Computed values

With rev-vdW-DF2, we obtain for ReSSe (R3m) a crystal density of 8.794 g/cc, a nearest-neighbor distance averaged over all atoms of 2.448 Å, a lattice parameter a of 3.156 Å and a mean Re-site bond distance (CN = 6) of 2.484 Å.